compound, space group, case, method, remark, surface energy [J/m²], expt.
hcp Y, P63/mmc, "(11-20) surface, 5.4 Å film", PET-MAD-S 1.6 (machine-learned potential), -, 1.09, -
WC-type NW (11-20), -, 7.2 Å film, PBE, -, 1.79, -
L12 AlFe3 (111), Pm-3m, 6.2 Å film, MACE-MPA-0 (machine-learned potential), -, 1.95, -
Th2S3-type O3Ti2 (001), -, 8.2 Å film, PBEsol, doubtful: it includes the strain energy of another functional's geometry, 2.00, -
Na4ZnCdS4, I222, "(001) surface, 5.4 Å film", PBEsol, -, 0.31, -
face-centered cubic Th (110), -, 5.3 Å film, PBEsol, -, 1.44, -
ordered W0.5Mo0.5Si2 (010), Cmmm, 3.9 Å film, PET-OMAD-S (machine-learned potential), -, 2.45, -
NiAs-type AsTi (11-20), -, 7.2 Å film, LDA, doubtful: it includes the strain energy of another functional's geometry, 1.64, -
CrO4Pb (010), Cmmm, 13.4 Å film, MACE-MPA-0 (machine-learned potential), -, 0.49, -
PtSe4Sn (110), Imma, 8.2 Å film, r2SCAN, doubtful: it includes the strain energy of another functional's geometry, 0.47, -
IrCo, R-3m, "(11-20) surface, 6.5 Å film", PBE, doubtful: it includes the strain energy of another functional's geometry, 2.91, -
InO3Sc (11-20), P3m1, 10.1 Å film, r2SCAN, -, 1.61, -
C49 Si2Ti (100), Cmcm, 3.5 Å film, PBE, -, 2.05, -
fluorite-type CoSi2 (110), Fm-3m, 7.5 Å film, rev-vdW-DF2, doubtful: it includes the strain energy of another functional's geometry, 1.96, -
Ge2IrNiPd2 (001), P-4m2, 19.1 Å film, r2SCAN+rVV10, doubtful: it includes the strain energy of another functional's geometry, 1.63, -
wurtzite GaP (11-20), -, 9.7 Å film, PBE, -, 0.66, "GaP (F-43m): surface energy 2.6 J/m² (single crystal, (100) face, indentation bend fracture)"
MgCd2O3, P3m1, "(11-20) surface, 5.1 Å film", RPBE, doubtful: it includes the strain energy of another functional's geometry, 0.86, -
ordered K2Se0.5Te0.5 (11-20), R-3m, 5.6 Å film, PBEsol, -, 0.22, -
MoW5, Cmmm, "(010) surface, 6.7 Å film", LDA, doubtful: it includes the strain energy of another functional's geometry, 3.93, -
AsIn3P2 (010), Imm2, 6.4 Å film, PET-MAD-S 1.6+D3(BJ) (machine-learned potential), -, 0.89, -
Ge2Si2TiV (110), F222, 10.3 Å film, r2SCAN, -, 2.05, -
CGeSiSn (11-20), R3m, 7.5 Å film, PBEsol, doubtful: it includes the strain energy of another functional's geometry, 1.18, -
orthorhombic NiGe, Pnma, "(100) surface, 8.0 Å film", PBE, doubtful: it includes the strain energy of another functional's geometry, 1.64, -
Ge2Sb2Te5 (010), Cm, 6.0 Å film, LDA, doubtful: it includes the strain energy of another functional's geometry, 0.23, -
bcc Fe, Im-3m, "(001) surface, 8.5 Å film", r2SCAN, doubtful: it includes the strain energy of another functional's geometry, 2.28, "Fe (bcc, Im-3m): mean surface energy 2.1 J/m²"
BiLaOSe2 (100), P4/nmm, 8.2 Å film, PBEsol, -, 0.54, -
ordered Ge0.5Si0.5O2 (010), P2_1/c, 6.5 Å film, PET-OMAD-S (machine-learned potential), -, 1.13, -
orthorhombic BaCl2 (001), -, 9.4 Å film, PET-OMat-S (machine-learned potential), -, 0.19, -
Nb2C, P-3m1, "(11-20) surface, 4.7 Å film", PET-OMAD-S (machine-learned potential), -, 3.01, -
anatase-type O2Zr (110), -, 7.0 Å film, rigid-ion Morse (force field), -, 2.67, "O2Zr (monoclinic, P21/c): mean surface energy 3.4 J/m² (surface enthalpy, anhydrous surface, averaged over facets, calorimetry on nanoparticles)"
CoCuP2Y (100), I-4m2, 7.7 Å film, LDA, doubtful: it includes the strain energy of another functional's geometry, 1.77, -
AlTh2 (101), I4/mcm, 9.0 Å film, r2SCAN, -, 1.28, -